Q: What does MS1 give for Ti2Pt2S6TeSe in Cm?
A: The computed band gap is 0.35 eV.

Q: What does HISS give for AtH2Li3 in I4/mmm?
A: The computed band gap is 4.25 eV.

Q: What does vdW-DF3-opt1 give for Au3F2S in Immm (+0.8% axial strain in the [100] direction)?
A: The computed band gap is 0.00 eV.

Task: estimate the GW (G0W0@r2SCAN) result for Ga5InP7Sc in R3m.
Answer: computed band gap 1.95 eV

Q: What does rVV10 give for Br4O4Sc3V in Fmm2 (under 3 GPa)?
A: The computed band gap is 0.49 eV.

Task: estimate the B3LYP result for BiNbO4 in Cmc21.
Answer: computed band gap 4.04 eV
As measured, BiNbO4 (phase not stated) has a band gap of 3.5 eV.

Q: What does HSE06 hybrid DFT give for Au2GeSb in R3m?
A: The computed band gap is 0.00 eV.

Task: estimate the HSE06 hybrid DFT result for As4SiSnZn2 in I-42m.
Answer: computed band gap 0.74 eV